We ran vdW-DF-cx on In2AlBN4 (P3m1) (2:2 superlattice) (remark: doubtful: the gap is so narrow that the bands may be crossed or inverted) and found that its computed band gap Eg is 0.06 eV.
When VCr (P4/mmm) (3:3 superlattice) is calculated with DFT-LDA, the electronic density of states near the Fermi level (within about 0.4 eV) is 0.818 states/eV per atom.